DFT results

At the r2SCAN level, La9Co2NiBi3 (P-3m1) (-2.4% uniaxial strain along [1-100]) shows a mean transverse strain of 0.966 %.